{"formula": "monoclinic CsAuSnSe3", "sg": "C2/m", "xc": "r2SCAN+rVV10", "density [g/cm³]": 5.71, "formation energy with respect to competing phases [meV per atom]": 18, "cohesive energy of the solid [eV per atom]": 3.38}